{"formula": "Ca3SnSe4", "sg": "R-3m, rhombohedral", "xc": "hybrid DFT (HSE06)", "calculated band gap [eV]": 2.06}
{"formula": "Cu8CdBe15Ga8Te32", "sg": "P-4, tetragonal", "xc": "HSEsol", "density [g/cm³]": 5.70, "energy above competing phases [meV/atom]": 19}
{"formula": "Li2RhGa", "sg": "F-43m, cubic", "xc": "DFT-PBEsol", "bulk modulus [GPa]": 91}
{"formula": "SmMoO4F", "sg": "P21/c", "case": "(10-2) surface", "xc": "DFT (r2SCAN)", "adsorption energy of whole H2 in r2SCAN [eV]": -0.12}
{"formula": "SnGeO4", "sg": "I41md, tetragonal", "xc": "hybrid DFT (HSE06)", "calculated least direct gap [eV]": 3.06, "calculated band gap with spin-orbit coupling [eV]": 3.06}
{"formula": "Ca3Bi2Te6", "sg": "R-3m, rhombohedral", "xc": "r²SCAN+rVV10", "volume [Å³ per atom]": 33.5}
{"formula": "CaGe(BO3)2", "sg": "R-3, rhombohedral", "xc": "DD-r²SCANH with spin-orbit coupling", "excess of the least direct gap over the band gap by DD-r2SCANH [eV]": 0.20}
{"formula": "V2Cu", "sg": "P21/m, monoclinic", "case": "(10-1) facet", "xc": "DFT (r2SCAN)", "surface energy [J/m²]": 2.34}
{"formula": "OsSbTe", "sg": "P21/c, monoclinic", "xc": "r²SCAN+rVV10", "volume [Å³ per atom]": 22.4}
{"formula": "Gd2C", "sg": "R-3m, rhombohedral", "xc": "vdW-DF-cx", "density [g/cm³]": 7.92, "energy above competing phases [meV/atom]": -90, "states at Fermi level [per eV per atom]": 0.69}
{"formula": "Ti2SnO6", "sg": "P42/mnm, tetragonal", "xc": "the study of doping limits (r²SCAN, against HSE06's band edges)", "p-type doping limit above the valence-band top [eV]": 1.21, "n-type doping limit below the conduction-band bottom [eV]": -0.02}
{"formula": "PbLa2Se4", "sg": "I-42d, tetragonal", "xc": "G0W0 with spin-orbit coupling", "calculated band gap [eV]": 2.23, "measured": "PbLa2Se4 (I-43d): band gap = 1.26 eV (p-type)"}
{"formula": "CaTiMo(AsO4)3", "sg": "R3c, rhombohedral", "xc": "r²SCAN+U", "energy of formation [eV per atom]": -2.09}
{"formula": "CaNiSi3", "sg": "Cmmm, orthorhombic", "xc": "DFT (r2SCAN)", "mean energy of a set of vacancies [eV]": 1.68}
{"formula": "Hf3Pd3Al2", "sg": "P63/mcm, hexagonal", "case": "(10-12) facet", "xc": "DFT (r2SCAN)", "work function [eV]": 4.10}
{"formula": "K2PdS2", "sg": "Immm", "xc": "DFT (r2SCAN)", "energy of formation [eV per atom]": -1.08}
{"formula": "Sc3HfSi8", "sg": "Pmm2, orthorhombic", "xc": "DFT (LDA)", "energy of formation [eV per atom]": -0.66}
{"formula": "BiCuTe2", "sg": "Pnma, orthorhombic", "case": "(001) facet", "xc": "r²SCAN+rVV10", "surface energy [J/m²]": 0.28}
{"formula": "Fe5Pd7", "sg": "C2/m", "xc": "DFT (r2SCAN)", "net moment [μB per atom]": 1.48}
{"formula": "CeCo2As2", "sg": "I4/mmm, tetragonal", "xc": "DFT (r2SCAN)", "density [g/cm³]": 8.17, "energy above competing phases [meV/atom]": 41, "cohesive energy [eV/atom]": 4.58, "states at Fermi level [per eV per atom]": 0.62}
{"formula": "scheelite-type SrMoO4", "sg": "I41/a, tetragonal", "xc": "hybrid DFT (HSE06)", "calculated band gap [eV]": 5.25}
{"formula": "Bi15Sc16RuS48", "sg": "R3, rhombohedral", "xc": "DFT (r2SCAN)", "volume [Å³ per atom]": 23.8}
{"formula": "ScGa2", "sg": "Cmmm", "case": "(010) surface", "xc": "DFT (r2SCAN)", "remark": "on (010), with the saddle 0.12 eV below the gas", "barrier to splitting gaseous H2O in r2SCAN [eV]": 0.00}
{"formula": "Sc6Zr2O", "sg": "C2/m", "xc": "DFT (r2SCAN)", "largest atomic moment [μB]": 0.16, "magnetisation [T]": 0.00, "size of the spin polarisation at Fermi level [%]": 0.00, "lead of parallel spins over the best other order [meV per magnetic atom]": -6}